r2SCAN+rVV10 run on hydrogenated amorphous silicon carbonitride (SiCN:H) with 39% H (modelled as Si36N22C28H54), one NH3 molecule, at one cell's lowest site, centred 2.35 Å from the nearest atom of the undisturbed glass, closest contact N to H 2.24 Å (remark: not checked against measurements; the glass is a bond-switching model) finished: incorporation energy E_inc (free-gas reference, negative means bound) = -0.45 eV, E_sol(with ZPE) − E_sol(without ZPE) = 0.04 eV
LAK ΔSCF on r2SCAN geometries run on a-In-Ga-O (cation ratio In:Ga = 1:2), O atom (neighbours Ga at 1.92 Å (which has 4 O), In at 2.05 Å (5 O), In at 2.14 Å (6 O)), defect-free, quenched sample 2 (remark: not checked against measurements; a learned potential made the glass) finished: O 1s BE shift vs. mean O BE of the defect-free film = -0.62 eV
PBE0-D3(BJ)//ωB97X-D3(BJ) run on gas-phase reaction e + Bi(SiH₃) → SiH₃⁺ + Bi + 2e (remark: not checked against measurements) finished: thermodynamic threshold (T = 0 K) = 10.26 eV
r2SCAN run on coincidence interface of RuAl(110) with Al-terminated α-Al2O3(0001), matched at 8:5 surface cells, rotated by 0°, Al2O3 strained by 2.3% and 0.3% (remark: this method missed its lab check; an idealized interface; a lower structure may exist; the conductor's atoms have changed the termination; the interface was relaxed in a higher electronic state) finished: W_ad = 1.97 J m⁻²
HSE06+rVV10 on r2SCAN+rVV10 geometries run on lone ruthenium adatom on suspended monolayer 1H-WS₂ with one W and three of its coordinating S atoms missing, cut from the upper surface (remark: the same calculation in r2SCAN+rVV10 missed its lab check) finished: binding energy at the global-minimum site with respect to the free atom, positive if bound = 7.08 eV, ΔE_min (ref. adatom on pristine sheet) = -4.86 eV
HSE06 on r2SCAN geometries run on amorphous oxide with a metal composition of In:Ga:Zn = 1:3:2, O atom (bonded to 1 Ga and 2 Zn; 3.01 Å from the defect) at an O vacancy (charge +2; the missing O was bonded to 3 Ga; nearest metals Ga at 2.3 Å, Ga at 2.6 Å, Ga at 2.8 Å, Ga at 2.8 Å and Zn at 2.9 Å) (remark: such values missed their lab check; a learned potential made the glass) finished: ¹⁷O C_Q = 5.88 MHz
HSE06 on r2SCAN geometries run on vanadium aluminum carbide (P6₃/mmc), Ru diffusing interstitially (remark: not checked against measurements; a hybrid on so coarse a k-mesh is unreliable in a metal) finished: migration barrier within the (001) plane = 0.41 eV
r2SCAN+rVV10 run on rutile-based superlattice of TiO₂ and SiO₂ layered parallel to the (100) plane, 3 and 3 cation planes in turn, stress-free, space group P2/m (remark: not checked against measurements) finished: average Ti–ligand bond length = 1.928 angstrom, smallest nearest-neighbor distance around Ti = 1.888 angstrom, ECoN(Ti) = 5.9, largest titanium shift from the ideal position = 0.22 angstrom, average Si–ligand bond length = 1.806 angstrom, smallest nearest-neighbor distance around Si = 1.783 angstrom
rev-vdW-DF2 run on Q³ α-cristobalite SiO₂(101) surface (4.9 SiOH nm⁻²), band of the antisymmetric C-H stretch of CH2 bonded to two C (mixed with the antisymmetric C-H stretch of CH3 bonded to C; one mode per cell) at the reacting site after the step O-H* + Si(nPr)(OMe)3 → O-Si(nPr)(OMe)2* + MeOH, 1.6 nm² cell (remark: such values missed their lab check in r2SCAN+rVV10; the product may have lower forms) finished: harmonic vibrational frequency = 2971 cm^-1
HSE06 run on beta-silicon nitride (P6₃/m), vacancy on the N sublattice neighboring Si-site Ti, charge -2, spin 1/2, on the N site with 3 Si at a mean 1.74 Å, about Cs symmetry, nucleus: Si with 4 N at 1.67 to 1.76 Å, 3.2 Å from the atom with the most spin, mean of 2 alike finished: spin density integrated over the atom's Voronoi cell = 0.001 electrons, s-orbital spin population in the atom's PAW sphere = 0.001 electrons
harmonic transition-state theory on RPBE//rev-vdW-DF2 run on reaction MoCp2* + O* → Mo(Cp)* + cyclo[CH(O)CHCHCHCH]* on Mo(110) (remark: only an estimate, as no saddle converged) finished: log10 of the forward rate constant in s⁻¹ at 200 °C, per site at unit coverages = -7.9, log10 of the forward rate constant in s⁻¹ at 300 °C, per site at unit coverages = -4.2, log10 of the forward rate constant in s⁻¹ at 400 °C, per site at unit coverages = -1.6, lg(k_rev/s⁻¹) at 300 °C, site-normalised, unit coverages = 12.4
HISS run on beta-gallia, O-site Te, on the O site with 3 Ga neighbours at a mean 1.91 Å, net spin 0 μB at charge +6 and 1 μB at charge +5, in a metastable form at charge +6 (remark: it has rearranged away from the named sites; the same atoms are lower as another defect; one charge is never the lowest (negative U); an unsure charge correction; such values missed their lab check) finished: emission FWHM at 0 K for electron capture in charge state +6 = 0.53 eV
rev-vdW-DF2 run on F adatom on free-standing monolayer SnS (puckered) (remark: not checked against measurements) finished: binding energy of the free neutral atom to the sheet (positive if bound) = 3.50 eV
r2SCAN run on zinc blende AlN co-doped with 4.17% Ca and 4.17% Zr on the cation sites, stress-free, one quasi-random Al44Ca2Zr2N48 cell (remark: not checked against measurements) finished: energy above the wurtzite phase = 73.0 meV per formula unit
HSE06 run on lithium adatom on free-standing single-layer 1T-SnS₂ (remark: a carrier spreads over the cell; such sites, shapes and spins missed their lab check) finished: overall spin moment when the charge is 0 = 1 μ_B, d_min(Li–S) in charge state 0 = 2.44 angstrom, height of the Li atom above the outermost atomic plane (q = 0) = 1.33 angstrom, Bader (QTAIM) charge of the Li atom, q = 0 = 0.91 e
LAK on r2SCAN geometries run on amorphous oxide with a metal composition of In:Ga:Zn = 3:1:2, Zn atom (bonded to 6 O; to 4 O without the defect; 2.42 Å from the defect) at interstitial H (charge +1; as a hydroxyl; nearest metals Zn at 2.4 Å, In at 2.5 Å, Ga at 2.6 Å, Ga at 2.9 Å and In at 2.9 Å) (remark: such values missed their lab check; a learned potential made the glass; includes a lasting rearrangement of the glass; the sign means little, as η is near 1) finished: ⁶⁷Zn C_Q = -18.2 MHz